ScVC2 (R-3m), (11-20) face, thickness t = 9.2 Å by PET-MAD-S 1.6 (machine-learned potential) → γ_surf 2.6 J/m2
TaMoN2 (P-3m1), (10-10) face, thickness t = 7.5 Å by PET-MAD-S 1.6 (machine-learned potential) → γ_surf 2.1 J/m2
CoNi2Si6 (Immm), (100) surface, 7.5 Å film by DFT (r2SCAN) (remark: doubtful: it includes the strain energy of another functional's geometry) → γ_surf 1.6 J/m2
TiNbN2 (P3m1), (11-20) surface, 4.8 Å film by DFT-PBE → γ_surf 1.3 J/m2